Simulation summary

r2SCAN meta-GGA gives beta-PtO2 (Pnnm) a volume per atom of 11 Å³ per atom.
r2SCAN meta-GGA gives monoclinic Y6In2GaP3 (C2/m) (+0.5% isotropic strain within the (010) plane) (remark: without LO-TO splitting) a maximum zone-center phonon frequency (no LO-TO splitting) of 306 cm⁻¹.